Computed values

Formula	Symmetry	Case	Functional	Remark	Shortest distance from Hf to its first shell of neighbours [Å]	Longest distance from Hf to its first shell of neighbours [Å]
Rh₃Zr₂Hf	Immm	-1.5% (001) biaxial strain	r²SCAN	doubtful	2.684	2.708
ordered Hf₀.₅Ti₀.₅Au	C2/m	-	r²SCAN	-	2.854	3.801